r²SCAN gives grain boundary diffusion of La along the Σ5 (210)[001] symmetric tilt grain boundary in fcc Rh (remark: this method missed its lab check) a migration barrier of the pair of substitutional La and a vacancy on Rh sites (along [001]) of 3.36 eV and a migration barrier of the pair of substitutional La and a vacancy on Rh sites (along [1-20]) of 4.02 eV.